DFT results

Pca2_1 ZrO2 (111) slab in vacuum (5 cation layers), polar axis along c, 3 H2O adsorbed on each surface per 46 Å² cell by r²SCAN on r²SCAN+rVV10 geometries (remark: not checked against measurements) → energy of the crystal that it was cut from relative to the bulk monoclinic (P21/c) phase 50.0 meV per cation